Calculated properties

When fluorite-type silicon(IV) oxide is calculated with LAK (remark: doubtful: it includes the strain energy of another functional's geometry), the energy relative to the P1 phase is 1406 meV/atom.